compound	symmetry	functional	remark	bulk modulus B_0 [GPa]
trigonal VInSbF6	P3	rVV10	-	23
rhombohedral CsSnSb	R3m	PBEsol	-	23
tetragonal Cu3SbTe4	I-42m	MACE-MPA-0 (machine-learned potential)	-	44
BaMoPO6	P312	SevenNet-l3i5 (machine-learned potential)	not the ground state	108